Compound & Space group & Functional & Result \\
\hline
Hg$_{3}$GeO$_{2}$F$_{6}$ & P-3m1, trigonal & r2SCAN+rVV10 & Bader partial charge averaged over Hg sites 1.17 e; Bader partial charge averaged over Ge sites 2.80 e; Bader partial charge averaged over O sites -0.90 e; Bader partial charge averaged over F sites -0.75 e \\
TlKCs$_{2}$O$_{3}$ & C2/m, monoclinic & r2SCAN+rVV10 & Bader partial charge averaged over Cs sites 0.81 e; Bader partial charge averaged over K sites 0.81 e; Bader partial charge averaged over Tl sites 1.27 e; Bader partial charge averaged over O sites -1.23 e \\
PtRhSrSi$_{2}$ & I-4m2, tetragonal & DFT (r2SCAN) & Bader partial charge averaged over Sr sites 1.37 e; Bader partial charge averaged over Rh sites -0.76 e; Bader partial charge averaged over Pt sites -1.39 e; Bader partial charge averaged over Si sites 0.39 e \\
SrRbBr$_{3}$ & R-3, rhombohedral & r2SCAN+rVV10 & Bader partial charge averaged over Rb sites 0.85 e; Bader partial charge averaged over Sr sites 1.59 e; Bader partial charge averaged over Br sites -0.82 e \\
La3Mg4Cu4 & Immm & DFT (r2SCAN) & Bader partial charge averaged over La sites 1.20 e; Bader partial charge averaged over Mg sites 1.28 e; Bader partial charge averaged over Cu sites -2.19 e \\
AlNiGd$_{3}$S$_{7}$ & P6$_{3}$, hexagonal & DFT (r2SCAN) & Bader partial charge averaged over Gd sites 1.96 e; Bader partial charge averaged over Ni sites 0.81 e; Bader partial charge averaged over Al sites 2.36 e; Bader partial charge averaged over S sites -1.29 e \\
Hg2CdF8 & P-1 & r2SCAN+rVV10 & Bader partial charge averaged over Hg sites 1.64 e; Bader partial charge averaged over Cd sites 1.57 e; Bader partial charge averaged over F sites -0.61 e \\
CsLi2Ca2Br7 & I4/mmm & r2SCAN+rVV10 & Bader partial charge averaged over Cs sites 0.88 e; Bader partial charge averaged over Li sites 0.92 e; Bader partial charge averaged over Ca sites 1.55 e; Bader partial charge averaged over Br sites -0.83 e \\
AlZnV$_{2}$ & P4/mmm, tetragonal & DFT (r2SCAN) & Bader partial charge averaged over V sites 0.44 e; Bader partial charge averaged over Zn sites -1.08 e; Bader partial charge averaged over Al sites 0.21 e \\
Nb$_{2}$Ta & I4/mmm, tetragonal & DFT (r2SCAN) & Bader partial charge averaged over Ta sites -0.12 e; Bader partial charge averaged over Nb sites 0.06 e \\
Am$_{2}$O$_{2}$At & C2/m, monoclinic & DFT (r2SCAN) & Bader partial charge averaged over Am sites 1.72 e; Bader partial charge averaged over O sites -1.35 e; Bader partial charge averaged over At sites -0.73 e \\
Ag$_{3}$SbTe$_{4}$ & Pmn2$_{1}$, orthorhombic & r2SCAN+rVV10 & Bader partial charge averaged over Ag sites 0.14 e; Bader partial charge averaged over Sb sites 0.55 e; Bader partial charge averaged over Te sites -0.24 e \\
Al$_{2}$In$_{2}$Sr$_{3}$ & C2/m, monoclinic & DFT (r2SCAN) & Bader partial charge averaged over Sr sites 1.33 e; Bader partial charge averaged over In sites -1.36 e; Bader partial charge averaged over Al sites -0.64 e \\
Sc4FeRh5 & P4/mmm & DFT (r2SCAN) & Bader partial charge averaged over Sc sites 1.57 e; Bader partial charge averaged over Fe sites 0.63 e; Bader partial charge averaged over Rh sites -1.38 e \\
La$_{5}$Si$_{3}$O & P6$_{3}$/mcm, hexagonal & DFT (r2SCAN) & Bader partial charge averaged over La sites 1.41 e; Bader partial charge averaged over Si sites -1.88 e; Bader partial charge averaged over O sites -1.43 e \\
Rh$_{3}$Cu$_{3}$Se$_{8}$ & R-3m, rhombohedral & DFT (r2SCAN) & Bader partial charge averaged over Cu sites 0.50 e; Bader partial charge averaged over Rh sites 0.36 e; Bader partial charge averaged over Se sites -0.32 e \\
ZnAu$_{2}$Hf & Fm-3m, cubic & DFT (r2SCAN) & Bader partial charge averaged over Hf sites 1.87 e; Bader partial charge averaged over Au sites -1.13 e; Bader partial charge averaged over Zn sites 0.39 e \\
Mg4ZnO4(OH)2 & P-3m1 & r2SCAN+rVV10 & Bader partial charge averaged over Mg sites 1.75 e; Bader partial charge averaged over Zn sites 1.31 e; Bader partial charge averaged over O sites -1.57 e; Bader partial charge averaged over H sites 0.56 e \\
orthorhombic TmFe6Ge6 & #71 & DFT (r2SCAN) & Bader partial charge averaged over Tm sites 1.54 e; Bader partial charge averaged over Fe sites 0.14 e; Bader partial charge averaged over Ge sites -0.40 e \\
W$_{5}$Nb$_{5}$Ta$_{2}$ & C2/m, monoclinic & DFT (r2SCAN) & Bader partial charge averaged over Ta sites 0.19 e; Bader partial charge averaged over Nb sites 0.48 e; Bader partial charge averaged over W sites -0.56 e \\
K3NpSe4 & P2/c & r2SCAN+rVV10 & Bader partial charge averaged over K sites 0.80 e; Bader partial charge averaged over Np sites 1.87 e; Bader partial charge averaged over Se sites -1.07 e \\
GaLa$_{3}$N & Cmcm, orthorhombic & r2SCAN+rVV10 & Bader partial charge averaged over La sites 1.15 e; Bader partial charge averaged over Ga sites -1.64 e; Bader partial charge averaged over N sites -1.82 e \\
MoSrO$_{3}$ & P4/mmm, tetragonal & r2SCAN+U & Bader partial charge averaged over Sr sites 1.64 e; Bader partial charge averaged over Mo sites 2.32 e; Bader partial charge averaged over O sites -1.32 e \\
Bi(NO3)(SeO3) & C2/c & r2SCAN+rVV10 & Bader partial charge averaged over Bi sites 2.12 e; Bader partial charge averaged over N sites 0.89 e; Bader partial charge averaged over Se sites 2.13 e; Bader partial charge averaged over O sites -0.86 e \\
HgK$_{2}$Si$_{4}$O$_{10}$ & P-1, triclinic & DFT (r2SCAN) & Bader partial charge averaged over K sites 0.88 e; Bader partial charge averaged over Hg sites 1.14 e; Bader partial charge averaged over Si sites 3.33 e; Bader partial charge averaged over O sites -1.62 e \\
C6H16F2N2O6SU & P-1 & r2SCAN+rVV10 & Bader partial charge averaged over F sites -0.76 e \\
ZnCu$_{3}$Ba$_{4}$ & Pmm2, orthorhombic & DFT (r2SCAN) & Bader partial charge averaged over Ba sites 0.97 e; Bader partial charge averaged over Cu sites -1.00 e; Bader partial charge averaged over Zn sites -0.89 e \\
RuCu$_{3}$O$_{6}$ & R-3, rhombohedral & r2SCAN+U & Bader partial charge averaged over Cu sites 1.25 e; Bader partial charge averaged over Ru sites 2.21 e; Bader partial charge averaged over O sites -0.99 e \\
ZnCuSrGe$_{2}$ & I-4m2, tetragonal & DFT (r2SCAN) & Bader partial charge averaged over Sr sites 1.37 e; Bader partial charge averaged over Cu sites -0.12 e; Bader partial charge averaged over Zn sites 0.17 e; Bader partial charge averaged over Ge sites -0.71 e \\
NiTiP & Pnma, orthorhombic & DFT (r2SCAN) & Bader partial charge averaged over Ti sites 1.42 e; Bader partial charge averaged over Ni sites -0.17 e; Bader partial charge averaged over P sites -1.24 e \\
Mo$_{4}$Nb$_{2}$Ti$_{5}$ & P-1, triclinic & DFT (r2SCAN) & Bader partial charge averaged over Ti sites 0.71 e; Bader partial charge averaged over Nb sites -0.20 e; Bader partial charge averaged over Mo sites -0.79 e \\
BiNa$_{3}$O$_{4}$ & P2/c, monoclinic & DFT (r2SCAN) & Bader partial charge averaged over Na sites 0.87 e; Bader partial charge averaged over Bi sites 2.48 e; Bader partial charge averaged over O sites -1.27 e \\